DFT results

r2SCAN meta-GGA run on LaYI2Cl4 (R32), (0001) surface plane finished: surface energy = 0.0 J m⁻²
HSE06 hybrid DFT run on TiWN4H2 (Pm) finished: calculated VBM–CBM gap = 2.2 eV
r2SCAN meta-GGA run on CaAl3 intermetallic (Cmcm), (010) surface plane finished: electron work function = 3.2 eV
r2SCAN meta-GGA run on cesium lutetium zirconium nitride (CsLu3Zr2N6) (P-3m1) finished: modulus of elasticity in shear = 93 GPa, Young's modulus E = 231 GPa
r²SCAN+U run on Ba4Mn3Hf(PO4)8 (C2/m), (100) surface plane finished: surface energy = 0.9 J m⁻²
r2SCAN meta-GGA run on Sc2Zr2Mn3Fe3Ru2 (P-6m2), (10-12) surface plane finished: surface energy = 2.1 J m⁻²
r2SCAN meta-GGA run on TbMgPd intermetallic (P-62m), (21-30) surface plane finished: surface energy = 1.1 J m⁻²
r2SCAN meta-GGA run on lead mercury ruthenium oxide (Pb3HgRu4O14) (C2) finished: site magnetic moment (max.) = 1.17 μ_B, μ_0M_s = 0.00 T, absolute value of the spin polarization at E_F = 0.00 %
r2SCAN meta-GGA run on Ba4O(O2)3 (C2/m) finished: modulus of elasticity in shear = 38 GPa, Young's modulus E = 96 GPa
r2SCAN meta-GGA run on Hf13TaAs14 (P63) finished: density = 10.73 g cm⁻³, E_compound − E_competing phases = 27 meV/atom, cohesion energy = 5.76 eV atom⁻¹, total density of states (TDOS) at E_F = 0.31 per eV per atom
HSE06 hybrid DFT run on Ti3GeN (Cmcm) finished: calculated VBM–CBM gap = 0.0 eV
r2SCAN meta-GGA run on KCuZnTiSe3S (Ama2) finished: ΔE_f = -1.1 eV atom⁻¹
r2SCAN meta-GGA run on CoIr2 (Immm) finished: modulus of elasticity in shear = 169 GPa, Young's modulus E = 428 GPa
HSE06 hybrid DFT run on Li2BeNb2O5 (R3m) finished: calculated VBM–CBM gap = 2.6 eV
r2SCAN meta-GGA run on nickel rhodium arsenide (Ni2Rh2As5) (P-6m2) finished: K_0 = 139 GPa
r²SCAN+rVV10 run on CdGe3Se4 (R3m) finished: volume = 23 Å3/atom
r2SCAN meta-GGA run on AgAu4 intermetallic (I4/m), (101) surface plane finished: electron work function = 4.6 eV
DD-RSH-CAM with spin-orbit coupling run on Cu3Be2B3Te8 (P222_1) finished: calculated VBM–CBM gap = 1.7 eV
HSE06 hybrid DFT run on silver mercury tin sulfide (Ag2HgSnS4) (I-4) finished: calculated VBM–CBM gap = 1.1 eV; vs lab value: Ag2HgSnS4 (wurtzite-stannite, Pmn21): band gap = 1.32 eV
DFT (PBEsol) run on Cs2RbCuWTeS4 (P2_1/m) finished: volume = 34 Å3/atom
r2SCAN meta-GGA run on ScAlB2O6 (C2/c) finished: calculated VBM–CBM gap = 5.0 eV
HSEsol run on thorium zirconium oxide (ThZrO4) (P2_1) finished: calculated smallest direct gap = 5.76 eV, density = 8.36 g cm⁻³, E_compound − E_competing phases = 116 meV/atom
HSE06+D3 run on silver cadmium indium sulfide (AgCd2InS4) (P2/m) finished: calculated VBM–CBM gap = 1.2 eV
r²SCAN+rVV10 run on Bi2GeTe4 (R-3m) finished: modulus of elasticity in shear = 22 GPa, Young's modulus E = 54 GPa
r²SCAN+rVV10 run on potassium lanthanum indium telluride (K2La5In2Te6) (P-3m1), (0001) surface plane finished: surface energy = 0.5 J m⁻²
r²SCAN+rVV10 run on cesium lanthanum telluride (CsLaTe2) (Cmcm) finished: net magnetization = 0.0 Bohr magnetons per atom
r²SCAN+rVV10 run on Ba5Sb4Te3 (P-3m1) finished: surface energy γ of the lowest-energy face in its most stable termination = 0.38 J m⁻², WF of the most easily formed facet in its most stable termination = 3.57 eV
r2SCAN meta-GGA run on hafnium cadmium nitride (Hf2Cd2N) (P-3m1) finished: volume = 18 Å3/atom
r2SCAN meta-GGA run on scandium nickel germanide (ScNi4Ge2) (P4_2/mnm), (101) surface plane, non-spin-polarized finished: electron work function = 3.8 eV
r²SCAN+rVV10 run on SrMg2As2 (P-3m1) finished: K_0 = 53 GPa
r2SCAN meta-GGA run on Zn2FeRu(P2O7)2 (P-1), (110) surface plane finished: molecular H2 adsorption energy (DFT, r2SCAN) = -0.84 eV
RPBE run on Ru8PdZn7Sb8 (Fm-3m), (110) surface finished: adsorption energy of atomic hydrogen at the GGA-RPBE level = -0.64 eV